Within r2SCAN, Sr₄Ta₂O₉ (P-3c1) is found to have a r2SCAN-calculated ε_inf of 3.55. InSiSe3 (P-31m) was studied in r2SCAN, where its r2SCAN-calculated ε_inf equals 7.69.